Computed values

* TiN(111), with a full layer of F in the places of the next N versus amorphous SiO2 with 4.1 OH per nm², initial uptake of tricarbonyl(trimethylenemethane)ruthenium with no inhibitor, at 10 Pa precursor: transition-state theory on rev-vdW-DF2//r²SCAN+rVV10 (no better than guessing on published processes) (remark: this method missed its lab check on sticking probabilities; first steps on ideal surfaces, not a film's selectivity; one patch of a glass that a learned potential made; the limits are for a further step that takes 1 s or no time; the reference surface relaxed to a lower form; the slab has a lower form; this approach missed its lab check on selectivity; uptake on F-covered TiN may be too high) lower limit of log10 of the uptake rate on F-covered TiN over that on SiO2 (250 °C) -11.1, lower limit of log10 of the uptake rate on F-covered TiN over that on SiO2 (350 °C) -8.9, upper limit of log10 of the uptake rate on F-covered TiN over that on SiO2 (250 °C) -8.7, upper limit of log10 of the uptake rate on F-covered TiN over that on SiO2 (350 °C) -4.8